Calculated properties

[HSE] (11-20) Y₂NO surface [R-3m, rhombohedral], 10.2 Å film (remark: doubtful: it includes the strain energy of another functional's geometry): surface energy = 1.87 J/m2
[r2SCAN+SOC] Cr₃GaN [R-3m, rhombohedral], Si_Ga, 1 in 7: density of states within about 0.4 eV of the Fermi level = 0.910 states/eV per atom
[GGA-PBEsol] hexagonal YGaO₃ [P6₃cm, hexagonal], C_Ga, 1 in 6: substitution energy = 5.05 eV
[BLYP] alpha-NbO₂ [I4₁/a, tetragonal], V_O⁰ (site 3 of 4), 48-atom cell: computed widest gap near the Fermi level = 0.367 eV, computed gap between filled and empty levels = 0.367 eV; vs expt.: undoped NbO2 (I41/a): band gap = 0.88 eV
[TASK] Ge2Sb4Se3Te5 [R3m], Sn substituting for Sb (site 1 of 4), 25% Sn: computed gap between filled and empty levels = 0.000 eV
[r²SCAN] Pt₂B [P6₃/mmc, hexagonal], Li_Pt, 1 in 16: lattice constant a = 2.935 Å, lattice constant c = 10.27 Å, mean distance from the doped site to its 3 nearest neighbours = 2.448 Å, change in volume per atom = -0.114 %
[r2SCAN+D3(BJ)] Ruddlesden-Popper Sr₂TiO₄, Ta_Ti, 1 in 9: substitution energy = 0.94 eV
[r2SCAN+SOC] Ca3Ag2Ga [P4/mmm], La substituting for Ca (next to 8 Ag), 8.33% La (remark: doubtful): density of states within about 0.4 eV of the Fermi level = 0.629 states/eV per atom
[r2SCAN+SOC] Cu3Sn [P63/mmc]: density of states within about 0.4 eV of the Fermi level = 0.254 states/eV per atom
[r²SCAN] TaNb2W5 [Cmcm]: density of states within about 0.4 eV of the Fermi level = 0.517 states/eV per atom
[LDA] TaMo₃S₄Se₄, atomically thin sheet: density of states within about 0.4 eV of the Fermi level = 0.348 states/eV per atom
[PBEsol+SOC] CsNdHgSe₃ [Cmcm, orthorhombic] (remark: doubtful): largest spin moment on one atom = 2.920 μB, largest orbital moment on one atom, in size = 1.957 μB
[GGA-PBEsol] Li₃As [P6₃/mmc, hexagonal], V_As⁰, 24-atom cell (remark: doubtful: the moment doesn't fit the electron count, so bands are partly filled on this k-mesh): computed widest gap near the Fermi level = 0.362 eV, computed gap between filled and empty levels = 0.000 eV
[HSE06+D3(BJ)] TeAsI [C2/m, monoclinic], Sb_As, 1 in 12: substitution energy = -0.35 eV
[HSE] Ca2LaGa6 [P-31m]: density of states within about 0.4 eV of the Fermi level = 0.366 states/eV per atom
[LDA] CsLiHgSe2 [I-4m2], Co substituting for Li, 1 in 5 (remark: doubtful: the moment doesn't fit the electron count, so bands are partly filled on this k-mesh): net spin moment of the cell = 2.531 μB, largest spin moment on one atom = 2.006 μB